Calculated properties

| Compound | Space group | Theory | Energy of formation [eV per atom] | lab value |
|---|---|---|---|---|
| Mn2O3 | Pbcn | r2SCAN+U | -1.9 | Mn2O3 (cubic, Ia-3): formation enthalpy -958 kJ/mol (298 K) |
| GaAsO3 | R-3 | r2SCAN+rVV10 | -1.7 | - |